When a neutral missing Te atom (site 4 of 4) in a sheet of ordered Sn0.5Ge0.5Bi2Se2Te2 (28-atom cell) is calculated with DFT (PBEsol), the work function is 5.06 eV.
We ran DFT (PBE) on a (001)-oriented surface of ordered Sn0.5Ge0.5 (Pmma) (12.5 Å film, hydrogen-capped) (remark: doubtful) and found that its density of states within about 0.2 eV of the Fermi level is 0.051 states/eV per atom.
When a (10-10)-oriented surface of wurtzite MgO (P63mc) (11.4 Å film) is calculated with SevenNet-l3i5 (machine-learned potential), the surface energy is 1.24 J/m². Measurements on MgO (Fm-3m) find a mean surface energy of 1 J/m² (298 K).
We ran r2SCAN meta-GGA on a Ge atom occupying a N lattice site in Al3NP2 (P3m1) (1 in 4) and found that its calculated widest gap near the Fermi level is 0.308 eV and its calculated gap between filled and empty levels is 0.308 eV.
When neutral interstitial O in pyrochlore In2Ge2O7 (44-atom cell, from the pure elements) is calculated with r2SCAN+D3(BJ), the defect formation energy is 2.19 eV.
When a (001)-oriented surface of PdSi (Pmmn) (5.0 Å film) is calculated with vdW-DF, the density of states within about 0.2 eV of the Fermi level is 0.408 states/eV per atom.
We ran r2SCAN meta-GGA on an In atom occupying an Al lattice site in Al2ZnO4 spinel (1 in 8) and found that its substitution energy is 4.82 eV.
We ran DFT (PBEsol) on SnHfGeSiO8 (Pmmm) and found that its mean distance from Sn to its 6 nearest neighbours is 2.023 Å.
We ran DFT-LDA on a freestanding sheet of ReSSe (R3m) (5 layers) and found that its density of states within about 0.2 eV of the Fermi level is 0.689 states/eV per atom.
When a sheet of WSTe (P63mc) (3 layers) is calculated with PBE+D3(BJ), the mean distance to the nearest neighbour is 2.524 Å, the height between the outermost atoms is 16.34 Å and the mean spacing of the layers is 6.467 Å.
We ran rVV10 on ordered Sn0.5Ge0.5Se (Pmc21) and found that its volume is 26.9 Å³ per atom.
We ran DFT-LDA on Al2CdSO3 (R-3m) and found that its hole mass (harmonic mean over directions) is 0.970 m_e.
We ran DFT (PBEsol) on a (010)-oriented surface of ordered Sn0.5Ge0.5O2 (Cmmm) (6.6 Å film) and found that its electron affinity is 6.38 eV.
When a Sc atom occupying an Al lattice site in B2 RuAl (Pm-3m) (12.5% Sc) is calculated with DFT (PBEsol) (remark: doubtful), the density of states within about 0.4 eV of the Fermi level is 0.755 states/eV per atom.
When the (010) surface of Mg5ZnO6 (Cmmm) (19.0 Å film) is calculated with DFT-LDA, the electron affinity is 2.21 eV.
We ran DFT-LDA on a (010)-oriented surface of NiSi (Pmmn) (16.4 Å film) and found that its density of states within about 0.2 eV of the Fermi level is 0.303 states/eV per atom.
When a (100)-oriented surface of MoNbAs4 (C2/m) (4.2 Å film) is calculated with PET-OMat-S (machine-learned potential), the surface energy is 0.43 J/m².
We ran DFT (PBE) on a (110)-oriented surface of MoB-type WB (5.6 Å film) and found that its mean distance to the nearest neighbour is 2.075 Å, its distance between the film's outermost nuclei is 4.495 Å and its shortest distance between two atoms is 1.823 Å.
When a (010)-oriented surface of NbTiZrN3 (Imm2) (8.9 Å film) is calculated with DFT (PBE), the work function is 2.66 eV.
We ran r2SCAN+D3(BJ) on a neutral Se vacancy (site 3 of 4) in Sn3PtSe8 (P2/m) (24-atom cell, from the pure elements) and found that its defect formation energy is 1.70 eV.
We ran DFT (PBE) on a (100)-oriented surface of InMn2B2 (Cmmm) (7.2 Å film) (remark: doubtful) and found that its work function is 4.48 eV.
We ran PET-OMAD-S+D3(BJ) (machine-learned potential) on ordered Cd0.2Zn0.8S (R3m) (remark: without LO-TO splitting) and found that its top optical phonon is 362 cm⁻¹.
We ran DFT (PBE) on a (100)-oriented surface of AuRbO2 (Cmcm) (4.7 Å film) and found that its ionization potential is 3.15 eV.
When a Hg atom occupying an In lattice site in Al2Ga3InN6 (P-4m2) (1 in 4) is calculated with revPBE (remark: doubtful), the net spin moment of the cell is 0.000 μB and the largest spin moment on one atom is 0.000 μB.